Simulation summary

the VTiO4 (110) surface [Pmma] (d_slab = 7.9 Å) was studied in WC, where its calculated VBM–CBM gap equals 0.0 eV.
Within PBEsol, SnCa2S3O [Pmc21] is found to have a mean atomic volume of 20 Å3/atom.
Within EAM (force field), Cu3NiCo2 [P3m1] is found to have a frequency of the lowest Γ-point optical mode (negative values denote imaginary frequencies) of 56.00 1/cm.
Molybdenum substituting for titanium (site 4 of 4) in Ti7HfN8 [C2/m] (sublattice concentration 1/21) was studied in r2SCAN, where its cell length a equals 6.047 angstrom, its lattice constant b equals 8.555 angstrom, its unit-cell parameter c equals 6.069 angstrom, its average of the 6 shortest interatomic distances from the doping site equals 2.186 angstrom and its volume change per atom equals 0.256 %.
Zr3Ba2O8 [C2/m] was studied in r2SCAN, where its calculated max. energy gap near E_F equals 4.402 eV and its calculated E_gap (HOMO-LUMO) equals 4.402 eV.
Within r2SCAN, a neutral silicon vacancy defect in PtZrSi [P63mc] (36-atom supercell, referenced to the pure elements) is found to have a defect formation energy of 2.8 eV.
Within r²SCAN+D3(BJ), a neutral selenium vacancy defect (site 5 of 6) in Hf4SSe6Te [P3m1] (36-atom supercell, referenced to the pure elements) is found to have a defect formation energy of 4.2 eV.
Within LDA, the neutral nitrogen interstitial in InTi3 [Fm-3m] (cell size N_atoms = 32) is found to have a N(E) within ~0.4 eV of E_F of 1.523 states/eV per atom, a spin polarization near E_F of -6.02 % and a largest on-site spin moment of 0.938 μ_B.
ScK2SbTe4 [P2/m] was studied in LDA, where its hole effective mass (harmonic mean over directions) equals 0.445 m_0.
Copper substituting for palladium (site 4 of 4) in Pd3Ta [P21/m] (sublattice concentration 1/24) was studied in r2SCAN, where its N(E) within ~0.4 eV of E_F equals 0.416 states/eV per atom.
Within MACE-MPA-0 (machine-learned potential), HgCd2ZnTe4 [P-42m] is found to have a formation energy of -0.4 eV atom⁻¹.
Zirconium substituting for niobium (site 1 of 2) in Nb3CoS6 [P6322] (sublattice concentration 1/12) was studied in HSE06 (remark: doubtful: it includes the strain energy of another functional's geometry), where its substitutional energy equals -0.6 eV.
A sheet of Pt4ZrS5Se5 [Cm] (2 ML) was studied in r²SCAN+D3(BJ)-ATM, where its effective mass of electrons equals 0.71 m_0.
HgPb2S2I2 [C2/m] was studied in HSE06, where its calculated max. energy gap near E_F equals 2.845 eV and its calculated E_gap (HOMO-LUMO) equals 2.845 eV.
A (10-10) film of Zr3Ir2PdAl3 (about 12 Å thick (on the ordered crystal's own axes), with Hf for the outermost Zr) was studied in HSE06, where its N(E) within ~0.2 eV of E_F equals 0.478 states/eV per atom.
Within LDA, the (110) surface of VNi [P4/mmm] (10.6 Å film) (remark: doubtful: it includes the strain energy of another functional's geometry) is found to have a γ_surf of 3.2 J m-2.